Task: estimate the HSE result for tetragonal (P42/nmc) Hf0.5Zr0.5O2 with Al on 6.25% of the cation sites, Sc on 6.25% of the cation sites and compensating vacancies on 3.12% of the O sites (stress-free, one quasi-random Hf14Zr14Al2Sc2O62 cell) (remark: not checked against measurements; the tetragonal cell is distorted, and is tetragonal only on average; the cell is held, and may deform if free).
Answer: mean optical permittivity 4.41

Q: What does B3LYP-D4/C-PCM give for the first transition state in the aqueous cleavage of the Si-Si bond of Si(OH)2-Si on an edge of a ten-atom cage cut from silicon and capped with H, as on a (100) face (a cluster model of silicon) by OH⁻ (3 further explicit waters, etchant at 1 mol/L, associative path; at this point: Si-O forms)?
A: The Si-Si distance (bond to the leaving group) is 2.355 Å, the magnitude of the imaginary frequency is 193 cm-1, the Si-O distance (forming bond) is 2.367 Å and the angle between the forming bond and the bond to the leaving group is 83 degrees.

Q: What does HSE give for H interstitial in low-density amorphous InGaZnO4 (5.24 g/cm³) (model 2 (168 atoms/cell)) (remark: a learned potential made the glass; not checked against measurements; the RPA puts such levels lower in energy)?
A: The transition level below conduction band (+1/-1, between each charge's most stable site, counting only the hydride at -1) is -0.71 eV and the transition level below conduction band (+1/-1, between each charge's most stable site) is -0.40 eV.

Q: What does B2GP-PLYP-D3(BJ)//ωB97X-D3(BJ) give for the gas-phase dissociative ionization e⁻ + LuH → Lu + H⁺ + 2 e⁻ (remark: not checked against measurements; includes a large, rough spin-orbit shift; an atom's spin-orbit lowering may be too small)?
A: The thermochemical threshold energy at 0 K is 16.65 eV.

Q: What does LAK on r2SCAN geometries give for an O atom (bonded to 3 Ga at 1.83 to 2.08 Å) in a-InGaZnO (In:Ga:Zn = 1:2:1) (non-defective cell, melt-quench realization 2) (remark: such values missed their lab check; a learned potential made the glass)?
A: The quadrupole coupling C_Q of ¹⁷O is 5.12 MHz.

Task: estimate the B2GP-PLYP-D3(BJ)//ωB97X-D3(BJ) result for the gas-phase dissociation GeH2(tBu) → GeH2 + tBu (remark: not checked against measurements).
Answer: bond dissociation energy at 0 K 1.87 eV

Q: What does r2SCAN + a Boltzmann size-effect model give for ordered Mg0.5Zn0.5Ag [Fm-3m, no. 225] ((001) surface orientation, [110] transport direction, no grain boundaries, purely diffuse surface scattering) (remark: not checked against measurements; its bulk resistivity comes from a calculation that missed its lab check)?
A: The square-wire resistivity at 295 K (5 nm wide) is 24.0 μΩ cm, the square-wire resistivity at 295 K (10 nm wide) is 14.2 μΩ cm and the square-wire resistivity at 295 K (20 nm wide) is 9.23 μΩ cm.

Task: estimate the optB88-vdW//rev-vdW-DF2 result for the reaction CH2NC(CH3)NC* + O* → CHNC(CH3)NC* + OH* on Ir(111) (remark: the same calculation in rev-vdW-DF2 missed its lab check).
Answer: activation barrier from the separately adsorbed reactants 1.05 eV

Task: estimate the HSE result for N on O's site in amorphous In-Ga-Zn oxide (In:Ga:Zn = 2:2:1) (at an O site originally bonded to Ga at 1.79 Å, In at 2.10 Å, In at 2.12 Å) (remark: a learned potential made the glass; not checked against measurements, and a related check on crystals missed; a single hole may be bound too weakly; one site in one model).
Answer: transition level below conduction band (+1/0) 1.71 eV, transition level below conduction band (0/-1) 0.51 eV, transition level above valence band (+1/0) 1.02 eV and transition level above valence band (0/-1) 2.22 eV

Task: estimate the optB88-vdW//rev-vdW-DF2 result for dissociation of adsorbed HCN into CN* and H* on Si-terminated C54 TiSi2(111) (remark: the same calculation in rev-vdW-DF2 missed its lab check).
Answer: activation barrier from the adsorbed reactant 1.45 eV and energy of the transition state relative to the gas-phase reactant -0.23 eV

Task: estimate the scalar-relativistic r2SCAN result for an isolated Kr⁰–Rh⁰ atom pair (putative electronic ground state).
Answer: highest occupied orbital energy (0.3 Å apart) -2.61 eV, highest occupied orbital energy (0.35 Å apart) -2.20 eV, highest occupied orbital energy (0.4 Å apart) -3.63 eV, highest occupied orbital energy (0.45 Å apart) -2.29 eV, highest occupied orbital energy (0.5 Å apart) -2.40 eV and highest occupied orbital energy (0.6 Å apart) -2.85 eV

Q: What does rev-vdW-DF2 give for an ordered monolayer of the sulfonic acid C6H6O3S (R-SO3H → RSO3* + ½ H2, R = phenyl) on bare Cu(111) (5.21 molecules per nm², 2 per cell) (remark: this kind of calculation missed its lab check)?
A: The monolayer thickness (from the uncoated surface's top atom to the molecules', not counting H) is 7.0 Å.

Q: What does r2SCAN+rVV10 give for In on Sn's site beside a vacancy of S in free-standing monolayer 1T-SnS2 (remark: a lower bound, as the guest's own compounds aren't counted; not checked against measurements)?
A: The formation energy when neutral (Sn-rich, with In from solid In) is 0.79 eV and the formation energy when neutral (S-rich, with In from solid In) is 0.10 eV.

Task: estimate the r2SCAN+rVV10 result for Si(110), with one H on each top Si atom, after adsorbing 3.2 HCl per nm² (1.25 nm² cell) (remark: a rebuilt layer, which a real surface needn't reach; from a provisional projection).
Answer: mean ICOHP of the intact back bonds to Si before the modification (surface Si bonded to 1 H of the added atoms) -5.54 eV and mean ICOHP of the intact back bonds to Si after the modification (surface Si bonded to 1 H of the added atoms) -5.59 eV

Q: What does ωB97X-D3(BJ) give for gaseous Mo(C6H6)(CO)3⁺ (doublet, cation of: (benzene)tricarbonylmolybdenum)?
A: The highest Hirshfeld spin population on one carbonyl ligand is 0.10.

Task: estimate the ωB97M-V/SMD//B3LYP-D4 result for the first intermediate along the pathway for aqueous Y–O cleavage by HF in Y2O3 modeled as the YCl2(H2O)-OY(OH)2(H2O) cluster (3 further explicit waters, etchant at 1 mol/L, a path on which the metal first binds the new group; at this point: with the bond whole and a new group other than water on the metal).
Answer: Y-O Wiberg bond order (bond to the leaving group) 0.42, intrinsic atomic orbital charge on the central Y 1.21 e, intrinsic atomic orbital charge on the leaving O -0.83 e and Y-F Wiberg bond order (new bond) 0.52

Q: What does rev-vdW-DF2//r2SCAN+rVV10 give for the removal of one surface atom as NH3(g) on AlN(10-10), with one NH2 on each top Al and one H on each top N, after adsorbing 2.2 HCl per nm² (0.93 nm² cell) (remark: not checked against measurements; an upper bound)?
A: The removal energy (at the easiest site found, with any ligands taken from the surface) is 0.80 eV.

Task: estimate the r2SCAN+rVV10 result for La–Ga co-doped polar o-phase ZrO2 (Pca2_1) with La on 3.12% and Ga on 3.12% of cation sites, compensated by vacancies on 1.56% of O sites (zero stress, one Zr30LaGaO63 special quasirandom structure (SQS)).
Answer: mean static permittivity (at fixed strain) 25.3, static permittivity along the long axis a (at fixed strain) 22.3, static permittivity along b (at fixed strain) 26.0 and static permittivity along the polar axis c (at fixed strain) 27.7

Q: What does r2SCAN+rVV10 give for N2H4 on bare tetragonal rutile TiO2(110) (molecular adsorption, coverage 0.87 nm⁻²) (remark: depends on the slab's thickness)?
A: The adsorption energy (negative if bound) is -1.98 eV.

Task: estimate the ωB97M-V//r2SCAN+rVV10 result for the reaction Zr(Me2amd)2* + H(Me2amd)(g) → Zr(Me2amd)3* + H* (on O) (Me2amd = N,N'-dimethylacetamidinate) at a top Zr atom (originally bonded to 6 O) on bare (-111) surface of monoclinic ZrO2 (1.33 nm² surface cell) (remark: not checked against measurements; a state may be metastable; crowded by its periodic images; the last uptake includes an O atom's return to its site).
Answer: reaction energy of the ligand's uptake -0.57 eV

Q: What does r2SCAN+rVV10//rev-vdW-DF2 give for CH3CH2CH2C* → CH3CH2CHC* + H* on Rh(211) (remark: the same calculation in rev-vdW-DF2 missed its lab check; the slab's lower magnetic state isn't used)?
A: The activation barrier from the adsorbed reactant is 0.58 eV.

Q: What does r2SCAN+rVV10 give for a single copper adatom on the (110) surface of molybdenum whose outermost layer is 25 at.% copper (remark: the added element's arrangement is assumed)?
A: The distance to the nearest Cu atom (at its lowest site) is 2.34 Å, the height above the clean surface's outermost atom (at its lowest site) is 1.68 Å, the Bader charge (at its lowest site) is -0.25 e and the magnitude of its Hirshfeld spin moment (at its lowest site) is 0.00 μB.

Task: estimate the detailed balance with unit sticking on RPBE//rev-vdW-DF2 result for CO/CoSi2(110) with mixed Co/Si termination (remark: the same calculation in rev-vdW-DF2 missed its lab check on binding energies).
Answer: log10 of the desorption rate constant in s⁻¹ (200 °C) 1.7, log10 of the desorption rate constant in s⁻¹ (300 °C) 4.1 and log10 of the desorption rate constant in s⁻¹ (400 °C) 5.8

Q: What does r2SCAN+rVV10 give for the reaction O-H* + HfCpCl3 → O-Hf(C5H5)Cl2* + HCl (HfCpCl3 = trichloro(cyclopentadienyl)hafnium) on β-Si3N4(0001) surface with OH and NH densities of 6.0 and 6.0 nm⁻², respectively (1.50 nm² supercell) (remark: this method missed its lab check on barriers; includes a surface proton's move; the slab has a lower form)?
A: The activation barrier (from the adsorbed state) is 1.10 eV.

Task: estimate the r2SCAN+rVV10 result for a Hf atom (in Cl2H3HfN2; bonded to 2 N and 2 Cl, and to 2 O of the surface) of the adsorbed product of the step O-HfCl3* + N2H4 → O-HfCl2(NHNH2)* + HCl (earlier: HfCl4 binds at O-H and loses Cl as HCl) on α-cristobalite SiO2(101) surface with 4.9 single silanol groups per nm² (coverage = 0.61/nm2) (remark: the product may have lower forms).
Answer: height above the adsorbate-free surface's top heavy atom 1.2 Å

Task: estimate the ωB97M(2) with measured sublimation enthalpies and rev-vdW-DF2's formation energy of the solid result for the reaction 8 AlH3(N(CH3)3)(g) + TaI5(g) → Al3Ta(s) + 5 AlH2I(g) + 8 N(CH3)3(g) + 7 H2(g) (remark: the same calculation in ωB97M-V missed its lab check).
Answer: reaction enthalpy at 298 K 2.50 eV

Q: What does rev-vdW-DF2 give for Ta(CH3O)3(NH)* → Ta(CH3O)3N* + H* on the N-terminated ε-TaN(10-11) surface (remark: this method puts whole depositions too far uphill)?
A: The reaction energy (each species adsorbed separately) is -0.85 eV.

Q: What does PBEsol on rescaled r2SCAN geometries give for a free-standing [100] NW (diameter 1.52 nm) of tantalum (Ta) [Im-3m, no. 229] (33-atom repeat unit, axial transport at 300 K) (remark: not checked against measurements; a slightly lower magnetic state may exist)?
A: The ballistic conductance (Fermi level shifted by -0.2 eV) is 26.8 G₀, the ballistic conductance (Fermi level shifted by -0.1 eV) is 24.6 G₀, the ballistic conductance (Fermi level shifted by +0.1 eV) is 26.2 G₀ and the ballistic conductance (Fermi level shifted by +0.2 eV) is 25.0 G₀.

Task: estimate the r2SCAN+rVV10//rev-vdW-DF2 result for Co(acac)2 adsorbed on Co/Si-terminated CoSi(100) (acac: acetylacetonate) (remark: the same calculation in rev-vdW-DF2 missed its lab check on binding energies; may be bound too weakly, as this method favours another spin; the slab's lower magnetic state isn't used).
Answer: harmonic free energy of adsorption at 10 Pa (200 °C) -1.27 eV, harmonic free energy of adsorption at 10 Pa (300 °C) -0.95 eV and harmonic free energy of adsorption at 10 Pa (400 °C) -0.64 eV

Task: estimate the HSE06-D3(BJ)//r2SCAN+rVV10 result for the reaction O-[C4H12NSi]* + HfCp2Me2 → O-Hf(C5H5)2Me* + [C4H12NSi]Me (HfCp2Me2 = bis(cyclopentadienyl)dimethylhafnium) at a full inhibitor layer of bis(dimethylamino)dimethylsilane (bound by SiMe2(NMe2)2 + H* → SiC4H12N* + C2H7N; 1.7 per nm²), less one molecule per cell, on a-HfO2 with an OH site density of 6.7 sites/nm² (1.19 nm² supercell) (remark: not checked against measurements; one patch of a glass that a learned potential made; other bonds change too).
Answer: reaction energy (from the separated reactants to the adsorbed products) -1.12 eV and reaction energy (from the separated reactants to the separated products) -0.22 eV

Task: estimate the scalar-relativistic r2SCAN result for an isolated Mn⁰–Bi⁰ atom pair (lowest unrestricted SCF solution located).
Answer: expectation value of S² (0.35 Å apart) 2.01, expectation value of S² (0.4 Å apart) 0.00, expectation value of S² (0.45 Å apart) 0.00, expectation value of S² (0.5 Å apart) 0.00, expectation value of S² (0.6 Å apart) 0.00 and expectation value of S² (0.7 Å apart) 2.01

Task: estimate the r2SCAN + T-matrix and Boltzmann transport result for a vacancy on the Mg sublattice of magnesium oxide (MgO) [Fm-3m, no. 225] (q = -2, defect density 1×10²⁰ cm⁻³, without phonon-carrier scattering) (remark: this method missed its lab check on dopants that give free carriers; the defect's scattering is probably a little low; the change in the bonds probably reaches beyond the atoms calculated; a lower structure may have been missed; this charge state may not be the stable one).
Answer: mean phonon-defect scattering rate (2 THz) 0.38 ns⁻¹, mean phonon-defect scattering rate (3 THz) 1.9 ns⁻¹, mean phonon-defect scattering rate (4 THz) 6.6 ns⁻¹, mean phonon-defect scattering rate (6 THz) 53 ns⁻¹, mean phonon-defect scattering rate (8 THz) 140 ns⁻¹ and mean phonon-defect scattering rate (12 THz) 190 ns⁻¹